| formula | symmetry | system | theory | remark | result |
|---|---|---|---|---|---|
| Cd5PbTe5S | R3 | - | PBEsol+D3(BJ) | - | volume 33 Å³/atom |
| CdRb3H5 | I4/mcm | - | r2SCAN | - | lowest optical phonon at the zone centre (negative if imaginary) 38.30 cm⁻¹; mean electronic relative permittivity 2.905; long-wavelength refractive index (mean over directions) 1.704; birefringence (extraordinary less ordinary index) 0.023 |
| ZnLiLa2Si2 | P-6m2 | - | r2SCAN | - | resistivity at 300 K 95 μΩ cm |
| Mg5ZnO6 | P-3m1 | - | HSE06 | - | calculated band gap 5.4 eV |
| La2SeF2Cl2 | R-3m | [1-100] axis strained uniaxially by +1.2% | HSE06+D3(BJ) | without LO-TO splitting | highest zone-center phonon 329 cm-1 |
| AlGa3PAs3 | P3m1 | +2% biaxial strain parallel to (0001) | HSE06 | - | lowest optical phonon at the zone centre (negative if imaginary) 53.41 cm⁻¹ |
| MgSnSeO6 | P312 | - | LDA | - | lowest optical phonon at the zone centre (negative if imaginary) 113.8 cm⁻¹; mean electronic relative permittivity 3.922; long-wavelength refractive index (mean over directions) 1.980; birefringence (extraordinary less ordinary index) -0.201 |
| Al2RaBr6 | R3 | in the RaGa2Br6 lattice | HSE06+D3(BJ) | - | calculated band gap 4.3 eV |
| ordered Zr2As0.5P0.5 | Imma | - | r2SCAN | - | density of states within about 0.4 eV of the Fermi level 0.551 states/eV per atom; highest zone-centre vibration of the computed cell 312.5 cm⁻¹; energy of mixing from Zr2As and Zr2P in the P4/nmm structure 6.577 meV/atom |
| WSe3 | Imma | - | MS0 | - | density of states within about 0.4 eV of the Fermi level 0.532 states/eV per atom |
| SeOF2 | Pca21 | 2 GPa | PET-OMAD-S+D3(BJ) (machine-learned potential) | without LO-TO splitting | highest zone-center phonon 885 cm-1 |
| HgNa2Rb2As2 | R-3m | - | HSE06 | - | volume 36 Å³/atom |
| VW | Fd-3m | - | r2SCAN | - | electron-phonon coupling constant λ 0.471; electrons' mean free path at 300 K 7.720 nm |
| InCu2BSe4 | I-4 | - | r2SCAN | - | electron effective mass 0.11 m_e |
| Ag2RuW | Cmcm | - | PBEsol | - | density 13.46 g/cm³; mean distance to the nearest neighbour 2.609 Å; lattice constant a 5.222 Å; lattice constant b 10.28 Å; lattice constant c 4.602 Å; mean distance from the Ag site to its 12 nearest neighbours 2.820 Å |
| L12 Al3Ti | - | -0.5% biaxial strain parallel to (001) | PBEsol | - | lowest optical phonon at the zone centre (negative if imaginary) 262.3 cm⁻¹ |